DFT results

Crystal	Space group	experiment	Theory	Result
GaCu2SiPS3	Pmn21	-	r²SCAN	density 4.03 g/cm³; energy above competing phases 58 meV/atom; cohesive energy 3.95 eV/atom
BeBaSiO4	P31c	-	r²SCAN	density 4.36 g/cm³; energy above competing phases -16 meV/atom; cohesive energy 6.32 eV/atom
BaI2 (barium iodide)	P-3m1	BaI2 (C23, Pnma): density = 5.15 g/cm³; BaI2 (Pnma): cohesive energy = 3.55 eV per atom (heats of formation)	r²SCAN	density 3.95 g/cm³; cohesive energy 3.54 eV/atom
GdO2H	R-3m	-	PBE	density 6.10 g/cm³; energy above competing phases 98 meV/atom; cohesive energy 5.53 eV/atom